Calculated properties

K₃PaTa₂O₉ in P-3m1 was studied in r²SCAN, where its average Bader charge of K equals 0.84 e, its average Bader charge of Pa equals 2.97 e, its average Bader charge of Ta equals 3.04 e and its average Bader charge of O equals -1.29 e.

Ca₃ZnIn₃Ge₂ in P-62m was studied in r²SCAN, where its average Bader charge of Ca equals 1.36 e, its average Bader charge of Zn equals -0.57 e, its average Bader charge of In equals -0.24 e and its average Bader charge of Ge equals -1.40 e.

Within r²SCAN, CrNi6In in P4/mmm is found to have a free-carrier plasma frequency of 3.14 eV, a √⟨v_F²⟩ of 2.11 ×10⁵ m/s, a ρ0 × λ of 13.3 ×10⁻¹⁶ Ω m², a plasma frequency along the direction where it is lowest of 2.73 eV, a largest principal value of ωp of 3.32 eV and a resistivity–mean free path product along the best axis of 12.0 ×10⁻¹⁶ Ω m².

Y₂PS in P4/mmm was studied in r²SCAN (remark: metallic, and in good metals electrons carry most of the heat), where its Pugh ratio (K/G) equals 1.47, its longitudinal elastic wave velocity (vl) equals 6.34 km s⁻¹, its transverse speed of sound equals 3.78 km s⁻¹, its mean sound speed equals 4.19 km s⁻¹, its Debye characteristic temperature equals 445 K and its κ_min equals 0.99 W/m-K.